DFT results

HfTeSe₄ (P2/m), two-dimensional crystal, number of layers: 4 / rVV10 (remark: doubtful) / directionally averaged hole effective mass (harmonic mean) 0.340 m0